First-principles data

| Formula | System | Functional | Remark | ⁷¹Ga quadrupole coupling constant (C_Q) [MHz] |
|---|---|---|---|---|
| InGaZnO4 quenched into the amorphous state at 270 K ps⁻¹ | Ga atom (bonded to 4 O and 1 H; to 5 O without the defect; 1.72 Å from the defect) at an O vacancy holding one H (charge -1; as H on metal; the missing O was bonded to 1 In, 1 Ga and 1 Zn; nearest metals Zn at 1.5 Å, Ga at 2.0 Å, In at 2.8 Å, In at 3.2 Å and Ga at 3.3 Å) | LAK on r²SCAN geometries | such values missed their lab check; a learned potential made the glass; it may ionize in a larger cell; metals trap two of the electrons, and in HSE06 such forms are almost never as stable as charge +1 | 9.8 |